Simulation summary

r2SCAN run on SnMg2SrGe (space group I4mm, no. 107) finished: ε1 at 633 nm = 5.8, absorptive part ε2 of the complex permittivity for 633 nm light = 19
r2SCAN run on MnEuNH2 (space group P4/mmm, no. 123) finished: ε1 at 633 nm = 4.7, absorptive part ε2 of the complex permittivity for 633 nm light = 7.7
r2SCAN run on BaMg10Al2 (space group Fmmm) finished: ε1 at 633 nm = -24, absorptive part ε2 of the complex permittivity for 633 nm light = 21
r2SCAN run on PtPd8Ge2 (space group C2/m, no. 12) finished: ε1 at 633 nm = -8.9, absorptive part ε2 of the complex permittivity for 633 nm light = 19
r2SCAN run on Ga2AuBaSi (space group Imm2, no. 44) finished: ε1 at 633 nm = 2.5, absorptive part ε2 of the complex permittivity for 633 nm light = 24
r2SCAN run on Al4Cu3PdY2 (space group P-4m2, no. 115) finished: ε1 at 633 nm = -9.6, absorptive part ε2 of the complex permittivity for 633 nm light = 9.3
r2SCAN run on AlPtTi2 (space group Immm, no. 71) finished: ε1 at 633 nm = 2.4, absorptive part ε2 of the complex permittivity for 633 nm light = 18
r2SCAN run on GaNi2Ca2 (space group Immm, no. 71) finished: ε1 at 633 nm = -3.4, absorptive part ε2 of the complex permittivity for 633 nm light = 14
r2SCAN run on Au2Pd9Sb (space group P4/mmm, no. 123) finished: ε1 at 633 nm = -9.7, absorptive part ε2 of the complex permittivity for 633 nm light = 18
r2SCAN run on Al5Cu6Y (space group Fddd, no. 70) finished: ε1 at 633 nm = -1.4, absorptive part ε2 of the complex permittivity for 633 nm light = 25
r2SCAN run on Ga4AgIr3Sr2 (space group P-4m2, no. 115) finished: ε1 at 633 nm = -6.1, absorptive part ε2 of the complex permittivity for 633 nm light = 18
r2SCAN run on Cu4La3 (space group Cmcm, no. 63) finished: ε1 at 633 nm = -12, absorptive part ε2 of the complex permittivity for 633 nm light = 19